Crystal & Space group & Method & Remark & Electron effective mass [m_e] \\
\hline
lithium magnesium borate & P-1, no. 2 & optPBE-vdW & - & 0.54 \\
Sn2Pt2S4TeSe3 & Cm & rVV10 & doubtful: the gap is so narrow that the bands may be inverted & 0.62 \\
RbKS & P4/nmm, no. 129 & DFT-r2SCAN & - & 0.33 \\
Mg$_{3}$HfTi$_{2}$Ir$_{3}$Al$_{3}$ & Imm2, no. 44 & LAK & doubtful & 0.97 \\
Pb$_{6}$SSe$_{3}$Te$_{2}$ & Pmm2, no. 25 & MS2 & doubtful & 0.15 \\
Be$_{4}$TeS$_{3}$ & Pm, no. 6 & rVV10 & - & 0.49 \\
CuZn$_{2}$AlS$_{4}$ & I-42m, no. 121 & DFT (LDA) & - & 0.19 \\
Al$_{2}$ZnSnN$_{4}$ & Pm, no. 6 & DFT-PBEsol & - & 0.17 \\
Mg4ZnS2SeTe2 & Cm & DFT-r2SCAN & - & 0.24 \\
Mg2Cd2Se3S & P1 & SCAN+rVV10 & - & 0.17 \\
LaYO$_{4}$ & Cm, no. 8 & BLYP & doubtful & 1.61 \\
SrPb$_{2}$Te$_{3}$ & P-3m1, no. 164 & rSCAN & - & 0.20 \\